At the optB86b-vdW level, orthorhombic AlVNb in Imma shows a computed band gap of 0.0 eV.

At the r²SCAN level, tetragonal Pb$_2$HfBaO$_6$ in P4mm shows a lowest optical phonon at the zone centre (negative if imaginary) of -94.91 cm⁻¹.

At the mBEEF level, orthorhombic Ir$_2$NiMn$_3$Hf$_6$ in Immm shows a computed band gap of 0.0 eV.

According to r2SCAN+D3(BJ)-ATM, hexagonal Ti$_3$Ta$_2$N$_5$ in P-6m2 has a net magnetic moment of 0.3 μB per atom.

At the r2SCAN+SOC level, Lu2AlSi2 in Immm shows a density of states within about 0.2 eV of the Fermi level of 0.426 states/eV per atom.

According to r²SCAN, tetragonal Ga$_4$InPSb$_4$ in I-4 has a formation energy of -0.3 eV per atom.

At the GGA-PBEsol level, orthorhombic W$_5$Ta in Cmmm shows a formation energy of -0.1 eV per atom.

At the HSE level, Ta2NbSi in Ama2 (+1% biaxial strain in the (010) plane) shows a volume of 17 Å³ per atom.

At the HSE level, beta-ZrSi in Cmcm (+1.2% uniaxial strain along [010]) (remark: without LO-TO splitting) shows a highest zone-center phonon frequency of 401 cm⁻¹.

According to GGA-PBEsol, cubic Al$_2$AuPt in Fm-3m (remark: without LO-TO splitting) has a highest zone-center phonon frequency of 267 cm⁻¹.

At the r²SCAN level, tetragonal CuCaSiGe$_2$ in I4mm shows a resistivity from phonons at 300 K (in the basal plane) of 13.14 μΩ cm, a resistivity from phonons at 300 K (along c) of 67.00 μΩ cm, an electron-phonon coupling constant λ of 0.490 and an electrons' mean free path at 300 K of 11.76 nm.

According to GGA-PBEsol, hexagonal ZnZr$_2$ in P6$_3$/mmc has a resistivity times mean free path, ρλ (along c) of 10.20 10⁻¹⁶ Ω m².

According to GGA-PBEsol, AgCuIn2Se3S in P1 has a bulk modulus of 61 GPa.

At the r²SCAN level, orthorhombic Sn$_2$HfSiO$_8$ in Cmm2 shows a transverse speed of sound in a polycrystal of 4.106 km/s and an elastic Debye temperature of 611.8 K.

According to r²SCAN, rhombohedral GaAlBaB$_2$O$_7$ in R3 (+2.4% strain applied along the [11-20] axis) has a volume of 15 Å³ per atom.

According to r2SCAN+D3(BJ), trigonal PtTiS$_3$Te in P3m1 (remark: without LO-TO splitting) has a highest zone-center phonon frequency of 343 cm⁻¹.

At the HSE level, orthorhombic SnCa$_2$Te$_3$ in Immm ([010] axis strained by +2%, remaining dimensions unchanged) shows a computed smallest direct gap of 1.654 eV.

At the PET-MAD-S 1.6 (machine-learned potential) level, A15 trivanadium silicide (-1% strain applied along the [110] axis) (remark: without LO-TO splitting) shows a highest zone-center phonon frequency of 369 cm⁻¹.

According to r²SCAN, monoclinic ThLi$_2$GeSe$_3$S in Pm has a mean electron effective mass of 0.81 electron masses.

At the optPBE-vdW level, rhombohedral BSiPN$_4$ in R3 (+4.5% biaxial strain parallel to (10-10), zero out-of-plane strain) shows an energy relative to the unstrained cell of 68.06 meV/atom and a mean in-plane stress, positive in tension of 18.66 GPa.

According to GGA-PBEsol, rhombohedral Sc$_2$PN in R-3m has a resistivity from phonons at 300 K (in the basal plane) of 19.31 μΩ cm, a resistivity from phonons at 300 K (along c) of 40.21 μΩ cm, an electron-phonon coupling constant λ of 0.280 and an electrons' mean free path at 300 K of 10.42 nm.

At the MACE-MPA-0 (machine-learned potential) level, MgHg4STe4 in I-4m2 (-0.75% biaxial strain in the (001) plane) shows a volume of 34 Å³ per atom.

At the GGA-PBEsol level, monoclinic SnThK$_2$Se$_3$S in Pm shows a hole mass (harmonic mean over directions) of 0.545 m_e, a shear modulus (Hill average) of 20.50 GPa, a Young's modulus (Hill average) of 51.66 GPa, a highest zone-centre vibration of the computed cell of 230.0 cm⁻¹, an energy of mixing from K2ThSnSe4 and K2ThSnS4 in the P2/m structure of -3.701 meV/atom and a Poisson's ratio (Hill average) of 0.260.

At the LDA level, tetragonal Al$_2$CaTe$_4$ in P4/nbm shows a mean electron effective mass of 0.24 electron masses.

At the HSE06+D3(BJ) level, monoclinic Bi$_8$Te$_3$S$_9$ in Pm shows a formation energy of -0.4 eV per atom.

According to HSE, tetragonal HgCa$_4$O$_5$ in I4/m (same cell size and shape as Cd$_4$HgO$_5$) has a computed band gap of 2.5 eV.

At the LDA level, tetragonal Al$_3$Ru$_2$ in I4/mmm (-1% strain applied along the [100] axis) shows a density of states within about 0.2 eV of the Fermi level of 0.281 states/eV per atom, an energy relative to the unstrained cell of 1.228 meV/atom and a uniaxial stress, positive in tension of -2.868 GPa.

At the r2SCAN+SOC level, trigonal Al$_2$V$_3$HfC$_2$ in P3m1 shows a volume of 13 Å³ per atom.

At the HISS level, trigonal Al$_2$C in P-3m1 (same cell size and shape as Al$_2$B) shows a density of states within about 0.2 eV of the Fermi level of 0.292 states/eV per atom.

At the GGA-PBEsol level, rhombohedral MgCaS$_2$O$_8$ in R-3 shows a shear modulus (Hill average) of 35.90 GPa, a Young's modulus (Hill average) of 91.21 GPa, an elastic constant C11 of 127.7 GPa, an elastic constant C12 of 54.28 GPa and an elastic constant C13 of 38.37 GPa.

At the HSE level, orthorhombic SnGe$_3$Si$_6$ in Imm2 (-1.5% (100) biaxial strain) shows a computed band gap of 0.5 eV.

At the BEEF-vdW level, In2Bi2Se5 in P-3m1 (-4.5% biaxial strain in the (0001) plane, other dimensions held) shows an energy relative to the unstrained cell of 32.07 meV/atom and a mean in-plane stress, positive in tension of -4.412 GPa.